Relaxed structures from a DFT study of SiH3 adsorbed on Ru/Si-terminated CsCl-type RuSi(110) precovered with 6.2 CO per nm²

They can include metastable forms and reference structures, such as a clean host or a free molecule. Learned potentials proposed many of the starting structures, and made any amorphous part.

A slab (C6H3O6Ru32Si33), relaxed in rev-vdW-DF2 with the first 32 atoms held:
80
Lattice="10.1525 0 0 -3.3842 9.5719 0 0 0 22.5" pbc="T T F"
Ru 0.846 1.196 6
Si 3.384 1.196 6
Ru 5.922 1.196 6
Si 8.46 1.196 6
Si 0 3.59 6
Ru 2.538 3.59 6
Si 5.076 3.59 6
Ru 7.614 3.59 6
Ru -0.846 5.982 6
Si 1.692 5.982 6
Ru 4.23 5.982 6
Si 6.768 5.982 6
Si -1.692 8.375 6
Ru 0.846 8.375 6
Si 3.384 8.375 6
Ru 5.922 8.375 6
Si 0 0 8.072
Ru 2.538 0 8.072
Si 5.076 0 8.072
Ru 7.614 0 8.072
Ru -0.846 2.393 8.072
Si 1.692 2.393 8.072
Ru 4.23 2.393 8.072
Si 6.768 2.393 8.072
Si -1.692 4.786 8.072
Ru 0.846 4.786 8.072
Si 3.384 4.786 8.072
Ru 5.922 4.786 8.072
Ru -2.538 7.179 8.072
Si 0 7.179 8.072
Ru 2.538 7.179 8.072
Si 5.076 7.179 8.072
Si 3.349 1.148 10.149
Ru 0.826 1.218 10.149
Ru 5.965 1.18 10.134
Si 8.476 1.225 10.147
Si 0.006 3.617 10.141
Ru 2.51 3.623 10.133
Si 1.714 6.007 10.149
Si 6.757 5.966 10.148
Ru 0.871 8.367 10.148
Si 3.408 8.39 10.141
Si 5.057 3.562 10.153
Ru 7.602 3.597 10.179
Ru -0.853 5.991 10.175
Ru 4.24 5.974 10.18
Si -1.699 8.366 10.159
Ru 5.934 8.371 10.173
Ru 4.119 2.228 12.146
Si 0.032 0.014 12.197
Si 5.131 0.005 12.196
Si 6.688 2.352 12.207
Si 1.682 2.452 12.194
Si 3.37 4.684 12.211
Si 8.428 4.784 12.191
Si 0.006 7.223 12.195
Si 5.089 7.154 12.188
Ru -0.909 9.495 12.216
Ru 7.703 0.098 12.305
Ru -0.767 2.496 12.314
Ru 0.916 4.9 12.303
Ru 7.557 7.088 12.344
Ru 2.602 7.291 12.312
Ru 5.836 4.67 12.353
H -0.872 9.543 14.002
C 7.772 0.015 14.203
C 9.246 2.553 14.212
C 5.779 4.574 14.247
C 0.741 5.006 14.194
C 2.778 7.11 14.2
C -2.531 7.195 14.238
Si 3.463 1.306 14.275
H 4.461 0.638 15.172
H 2.508 2.034 15.172
O 0.628 5.102 15.339
O 2.918 6.997 15.34
O 9.166 2.613 15.362
O 5.717 4.473 15.396
O -2.493 7.262 15.391
O 4.444 9.546 15.355

A slab (C6H3O6Ru32Si33), relaxed in rev-vdW-DF2 with the first 32 atoms held:
80
Lattice="10.1525 0 0 -3.3842 9.5719 0 0 0 22.5" pbc="T T F"
Ru 0.846 1.196 6
Si 3.384 1.196 6
Ru 5.922 1.196 6
Si 8.46 1.196 6
Si 0 3.59 6
Ru 2.538 3.59 6
Si 5.076 3.59 6
Ru 7.614 3.59 6
Ru -0.846 5.982 6
Si 1.692 5.982 6
Ru 4.23 5.982 6
Si 6.768 5.982 6
Si -1.692 8.375 6
Ru 0.846 8.375 6
Si 3.384 8.375 6
Ru 5.922 8.375 6
Si 0 0 8.072
Ru 2.538 0 8.072
Si 5.076 0 8.072
Ru 7.614 0 8.072
Ru -0.846 2.393 8.072
Si 1.692 2.393 8.072
Ru 4.23 2.393 8.072
Si 6.768 2.393 8.072
Si -1.692 4.786 8.072
Ru 0.846 4.786 8.072
Si 3.384 4.786 8.072
Ru 5.922 4.786 8.072
Ru -2.538 7.179 8.072
Si 0 7.179 8.072
Ru 2.538 7.179 8.072
Si 5.076 7.179 8.072
Si 3.35 1.147 10.149
Ru 0.83 1.217 10.148
Ru 5.963 1.182 10.133
Si 8.477 1.226 10.149
Si 0.006 3.616 10.141
Ru 2.509 3.625 10.134
Si 1.714 6.007 10.147
Si 6.757 5.966 10.148
Ru 0.873 8.364 10.149
Si 3.408 8.391 10.141
Si 5.057 3.562 10.153
Ru 7.603 3.596 10.18
Ru -0.854 5.992 10.173
Ru 4.242 5.974 10.178
Si -1.699 8.366 10.159
Ru 5.933 8.372 10.175
Ru 4.112 2.233 12.146
Si 0.04 0.021 12.194
Si 5.136 0.011 12.193
Si 6.676 2.345 12.211
Si 1.678 2.446 12.196
Si 3.373 4.698 12.207
Si 8.434 4.791 12.187
Si 5.084 7.146 12.191
Si 0.001 7.213 12.198
Ru -0.898 9.487 12.216
Ru 7.699 0.104 12.303
Ru -0.762 2.491 12.312
Ru 0.909 4.902 12.305
Ru 7.548 7.094 12.344
Ru 2.609 7.289 12.314
Ru 5.842 4.665 12.353
H -0.865 9.537 14.002
C 9.153 2.6 14.199
C 5.771 4.58 14.247
C 0.815 4.932 14.203
C -2.525 7.191 14.238
C 2.699 7.185 14.213
C 4.485 9.541 14.192
Si 3.462 1.306 14.275
H 4.467 0.648 15.171
H 2.501 2.024 15.174
O 8.993 2.698 15.338
O 4.622 9.461 15.336
O 5.695 4.488 15.396
O 0.763 4.965 15.356
O 2.774 7.138 15.364
O -2.475 7.248 15.39

A slab (C6H3O6Ru32Si33), relaxed in rev-vdW-DF2 with the first 32 atoms held:
80
Lattice="10.1525 0 0 -3.3842 9.5719 0 0 0 22.5" pbc="T T F"
Ru 0.846 1.196 6
Si 3.384 1.196 6
Ru 5.922 1.196 6
Si 8.46 1.196 6
Si 0 3.59 6
Ru 2.538 3.59 6
Si 5.076 3.59 6
Ru 7.614 3.59 6
Ru -0.846 5.982 6
Si 1.692 5.982 6
Ru 4.23 5.982 6
Si 6.768 5.982 6
Si -1.692 8.375 6
Ru 0.846 8.375 6
Si 3.384 8.375 6
Ru 5.922 8.375 6
Si 0 0 8.072
Ru 2.538 0 8.072
Si 5.076 0 8.072
Ru 7.614 0 8.072
Ru -0.846 2.393 8.072
Si 1.692 2.393 8.072
Ru 4.23 2.393 8.072
Si 6.768 2.393 8.072
Si -1.692 4.786 8.072
Ru 0.846 4.786 8.072
Si 3.384 4.786 8.072
Ru 5.922 4.786 8.072
Ru -2.538 7.179 8.072
Si 0 7.179 8.072
Ru 2.538 7.179 8.072
Si 5.076 7.179 8.072
Si 3.397 1.209 10.149
Si 8.462 1.184 10.135
Si 5.114 3.573 10.135
Ru -0.871 6.013 10.126
Si 6.779 5.995 10.14
Si -1.702 8.404 10.132
Ru 0.802 8.417 10.131
Ru 0.833 1.224 10.152
Ru 5.959 1.173 10.154
Si 0.008 3.603 10.156
Ru 2.594 3.583 10.217
Ru 7.635 3.587 10.16
Ru 4.241 5.945 10.203
Si 1.688 5.971 10.189
Si 3.363 8.338 10.17
Ru 5.913 8.372 10.155
Si -0.005 0.033 12.199
Si 6.819 2.339 12.191
Si 1.652 2.423 12.183
Si -1.663 4.821 12.196
Ru 0.722 4.822 12.21
Si 5.05 7.148 12.181
Si -0.075 7.217 12.166
Ru 2.365 7.256 12.211
Si 1.703 9.56 12.195
Ru 2.5 0.105 12.3
Ru 4.385 2.34 12.31
Ru 9.274 2.365 12.322
Si 3.589 4.67 12.289
Ru 6.035 4.812 12.306
Ru -2.514 7.251 12.295
Ru 4.268 9.479 12.326
H 0.707 5.021 13.969
Si 2.32 5.512 13.969
H 2.243 7.183 13.982
C 4.208 2.443 14.199
C -0.801 2.474 14.213
C 6.182 4.684 14.198
C 7.411 7.373 14.178
C -0.665 9.485 14.179
C 4.102 9.457 14.214
O 4.102 2.527 15.346
O 6.308 4.593 15.342
O 7.243 7.484 15.316
O -0.508 9.344 15.315
O -0.737 2.55 15.365
H 2.644 5.282 15.401
O 3.995 9.411 15.364

A slab (C6O6Ru32Si32), relaxed in rev-vdW-DF2 with the first 32 atoms held:
76
Lattice="10.1525 0 0 -3.3842 9.5719 0 0 0 22.5" pbc="T T F"
Ru 0.846 1.196 6
Si 3.384 1.196 6
Ru 5.922 1.196 6
Si 8.46 1.196 6
Si 0 3.59 6
Ru 2.538 3.59 6
Si 5.076 3.59 6
Ru 7.614 3.59 6
Ru -0.846 5.982 6
Si 1.692 5.982 6
Ru 4.23 5.982 6
Si 6.768 5.982 6
Si -1.692 8.375 6
Ru 0.846 8.375 6
Si 3.384 8.375 6
Ru 5.922 8.375 6
Si 0 0 8.072
Ru 2.538 0 8.072
Si 5.076 0 8.072
Ru 7.614 0 8.072
Ru -0.846 2.393 8.072
Si 1.692 2.393 8.072
Ru 4.23 2.393 8.072
Si 6.768 2.393 8.072
Si -1.692 4.786 8.072
Ru 0.846 4.786 8.072
Si 3.384 4.786 8.072
Ru 5.922 4.786 8.072
Ru -2.538 7.179 8.072
Si 0 7.179 8.072
Ru 2.538 7.179 8.072
Si 5.076 7.179 8.072
Ru 5.993 1.142 10.134
Ru 0.769 1.242 10.134
Si 3.386 1.198 10.133
Ru 2.487 3.619 10.118
Ru 0.891 8.338 10.118
Si 8.457 1.19 10.157
Si -0.011 3.589 10.167
Si 5.051 3.56 10.158
Ru 7.582 3.603 10.167
Ru -0.854 5.982 10.175
Si 1.687 5.976 10.159
Ru 4.233 5.976 10.174
Si 6.768 5.982 10.163
Si -1.667 8.406 10.16
Si 3.385 8.363 10.167
Ru 5.949 8.354 10.167
Ru 2.534 0.062 12.073
Ru 4.244 2.343 12.075
Si 0.041 0.011 12.197
Si 6.723 2.381 12.201
Si 3.368 4.703 12.197
Si 8.423 4.782 12.197
Si 5.113 7.177 12.199
Si 0.011 7.267 12.199
Si 5.029 0 12.31
Si 1.747 2.392 12.318
Ru 9.225 2.418 12.316
Ru 0.87 4.736 12.303
Ru 5.864 4.808 12.348
Ru -2.471 7.171 12.347
Ru 2.484 7.181 12.304
Ru 4.277 9.503 12.315
C 7.503 0.017 14.211
C -0.766 2.311 14.211
C 5.882 4.639 14.236
C 0.581 4.952 14.177
C 2.75 6.958 14.18
C -2.484 7.346 14.235
O 0.381 5.092 15.305
O 2.922 6.797 15.309
O 7.386 0.066 15.358
O -0.657 2.232 15.356
O 5.889 4.534 15.386
O -2.486 7.46 15.384
